Computed values

hydroxylated monoclinic ZrO2(-111), with 2.3 terminal OH, 2.3 bridging OH and 2.3 H2O per nm², etch step HF(g) → F (on 1 Zr) + H (on 1 O) (HF splitting its H-F bond, starting over Zr and O), 1.33 nm² cell
functional: r2SCAN+rVV10
remark: so low a frequency is only rough
lower bound on the transition state's imaginary frequency: 89 cm-1

F/SiO₂(0001) (α-quartz, F coverage 9.7 nm⁻²), etch step (*O)2SiF2 + HF(g) + H2O(g) → (*O)SiF3 + *OH + H2O(g) (HF breaking the Si-O back bond, with H2O as the proton's relay), 1.44 nm² surface cell
functional: r2SCAN+rVV10
remark: the saddle may be that of another motion; so low a frequency is only rough
lower bound on the transition state's imaginary frequency: 54 cm-1

Cl-terminated Si₀.₅Ge₀.₅(100)-(2×1) with one Cl per dimer atom, etch step Cl2(g) → Cl (held as an anion, near the surface but with no covalent bond to it) + Cl (on a further Ge and a further Si), with the surface's Ge-Si parted (the first reaction of Cl2 near the Si-Ge back bond of (*Ge)2(*GeCl)SiCl), near the site: one Ge that starts bonded to Si at 2.38, Ge at 2.44, Ge at 2.44 and Ge at 2.45 Å, 1.22 nm² cell
functional: r2SCAN+rVV10
remark: one random arrangement of the alloy; so low a frequency is only rough
lower bound on the transition state's imaginary frequency: 79 cm-1

hydroxylated rutile SnO2(110), with 4.7 terminal OH and 4.7 bridging OH per nm², etch step *Sn + *OH + HBr(g) → *Sn-Br + H2O(g) (HBr turning OH into H2O), 1.29 nm² cell
functional: r2SCAN+rVV10
remark: sensitive to the slab's thickness; the saddle covers only a later part of the step; so low a frequency is only rough
lower bound on the transition state's imaginary frequency: 115 cm-1

dimerized silicon (100)-(2×1) whose dimers each carry one hydrogen atom and one OH group, the latter always on the same side of the row, reaction O-H* + Si2Cl6 → O-Si(SiCl3)Cl2* + HCl (first ligand exchange; SiCl3 = trichlorosilyl), 1.18 nm² supercell
functional: r2SCAN+rVV10
remark: so low a frequency is only rough
lower bound on the transition state's imaginary frequency: 36 cm-1